Simulation summary

Within PET-OMat-S (machine-learned potential), AuInSn$_{2}$ (P4/mmm) is found to have a formation enthalpy of -0.1 eV atom⁻¹.
Ta2VC3 (I4/mmm) was studied in PBEsol, where its formation enthalpy equals -0.6 eV atom⁻¹.
Within LDA, a freestanding sheet of NbMoSe$_{4}$ (Pmma) (1 layer) (remark: doubtful: it includes the strain energy of another functional's geometry) is found to have a formation enthalpy of -0.7 eV atom⁻¹.
Pt$_{3}$Se$_{4}$S$_{2}$ (R3) was studied in PBE (remark: doubtful: it includes the strain energy of another functional's geometry), where its formation enthalpy equals -0.3 eV atom⁻¹.
Within PBE, Al$_{3}$InGa$_{2}$As$_{6}$ (P1) is found to have a formation enthalpy of -0.4 eV atom⁻¹.
h-magnesium oxide (P6$_{3}$/mmc) was studied in PBEsol (remark: doubtful: it includes the strain energy of another functional's geometry), where its formation enthalpy equals -2.7 eV atom⁻¹. As measured, MgO (phase not stated) has a formation enthalpy of -601.7 kJ/mol (298 K, macrocrystalline).
Within rSCAN, MgSnZn4O6 (Cm) (remark: doubtful: it includes the strain energy of another functional's geometry) is found to have a formation enthalpy of -1.7 eV atom⁻¹.
Within rVV10, ordered Sn$_{0.25}$Ge$_{0.75}$I$_{2}$ (R$\bar{3}$m) is found to have a formation enthalpy of -0.8 eV atom⁻¹.